First-principles data

Calculations on beta-tin(II) selenide (+2% biaxial strain in the (010) plane, other dimensions held) with rev-vdW-DF2 yield an average nearest-neighbor distance ⟨dNN⟩ of 2.728 angstrom, a smallest first-neighbour distance of selenium of 2.728 angstrom and a distance from selenium to the furthest atom in its first coordination sphere of 3.083 angstrom.
Calculations on Pb₆MgSe₇ (R3̄m) with GFN1-xTB (tight binding) yield an average volume per atom of 25 Å3/atom.
Calculations on PbSi3C3Sn (P3m1) with optB88-vdW yield an average DOS within approximately ±0.4 eV of the Fermi level of 0.200 states/eV per atom.
Calculations on Au₇Cu (C2/m) (+2% biaxial strain in the (100) plane) with PBEsol yield an average volume per atom of 17 Å3/atom.
Calculations on ZrCrCu6 (Pmm2) with PBE yield a ρ_calc of 7.943 g/cc, an average nearest-neighbor distance ⟨dNN⟩ of 2.566 angstrom, a length of lattice vector a of 4.357 angstrom, a b of 5.491 angstrom, a length of lattice vector c of 4.584 angstrom and an average Cr-site bond length (12 nearest neighbors) of 2.663 angstrom.
With MACE-MPA-0 (machine-learned potential), we obtain for TaNb3O8 (C2/m) (remark: without LO-TO splitting) an ω_max(Γ) of 614 cm-1.
With TPSS, we obtain for LuPO₄ (lutetium(III) phosphate) (P6₂22) (on the lattice of CePO4) a harmonic average of the effective mass of holes over crystal directions of 3.503 m0.
Calculations on Cr₃TlB₄ (Pmmm) with PET-OMat-S (machine-learned potential) yield a heat of formation of -0.1 eV/atom.